Calculated properties

- amorphous In-Ga mixed oxide with a molar In-to-Ga ratio of 1:1, In atom (bonded to 5 O; 3.76 Å from the defect) at an O vacancy (charge 0; the missing O was bonded to 2 In and 1 Ga; nearest metals Ga at 1.6 Å, In at 2.0 Å, In at 2.3 Å, In at 3.6 Å and In at 3.7 Å): r2SCAN meta-GGA (remark: such values missed their lab check, which had only other elements; a learned potential made the glass; the sign means little, as η is near 1) ¹¹⁵In NQCC (C_Q) 147 MHz, EFG asymmetry parameter η 0.90
- gaseous MnCp(CO)2(NH3)⁻, doublet, in loosely held pieces, anion of: amminedicarbonyl(cyclopentadienyl)manganese: ωB97M-V//ωB97X-D3(BJ) (remark: the quartet is spin-contaminated, so the true gap may differ much) ΔE_el(doublet → quartet) 0.70 eV